DFT results

MnPt4Fe2Co3 [P2/m] by rev-vdW-DF2 → density of electronic states g(E) within roughly 0.4 eV on either side of the Fermi level 1.257 states/eV per atom, DOS spin polarization near EF -35.01 %, largest atomic spin magnetic moment 3.149 μB
hafnium tritelluride [P21/m] by HSE06+D3(BJ) → density of electronic states g(E) within roughly 0.4 eV on either side of the Fermi level 0.191 states/eV per atom
CuZr2Te4 [I41/amd] by GGA-PBEsol → density of electronic states g(E) within roughly 0.4 eV on either side of the Fermi level 0.467 states/eV per atom
Sn3GaCuO8 [Cm], neutral O vacancy defect (site 4 of 6), 26-site supercell by v2-sregTM → density of electronic states g(E) within roughly 0.4 eV on either side of the Fermi level 0.251 states/eV per atom
ZnPtRhTi [I-4m2], Mn dopant on a Rh site, 20% Mn doping by vdW-DF2 → density of electronic states g(E) within roughly 0.4 eV on either side of the Fermi level 0.497 states/eV per atom, DOS spin polarization near EF -16.27 %, net spin magnetic moment per cell 2.041 μB, largest atomic spin magnetic moment 2.412 μB
ordered Si1.5Ge0.5C [Pmn21] by r²SCAN → density of electronic states g(E) within roughly 0.4 eV on either side of the Fermi level 0.102 states/eV per atom
Al5Co2Ru3 [P2/m] by GGA-PBEsol → density of electronic states g(E) within roughly 0.4 eV on either side of the Fermi level 0.693 states/eV per atom
USiS [P4/nmm] by r²SCAN → density of electronic states g(E) within roughly 0.4 eV on either side of the Fermi level 0.884 states/eV per atom, DOS spin polarization near EF 58.99 %, largest atomic spin magnetic moment 1.816 μB
TiAu2 [I4/mmm] by OFR2 → density of electronic states g(E) within roughly 0.4 eV on either side of the Fermi level 0.559 states/eV per atom, DOS spin polarization near EF 40.80 %, largest atomic spin magnetic moment 0.392 μB
Sc4CNO2 [I4/mmm], neutral O vacancy defect, 40-site supercell by r2SCAN+rVV10 → density of electronic states g(E) within roughly 0.4 eV on either side of the Fermi level 0.207 states/eV per atom
V5Pd [C2/m], Cu substituting for Pd, 1 in 4 by HSE → density of electronic states g(E) within roughly 0.4 eV on either side of the Fermi level 0.679 states/eV per atom
TiCuGe [I4/mmm] by SG4 → density of electronic states g(E) within roughly 0.4 eV on either side of the Fermi level 0.435 states/eV per atom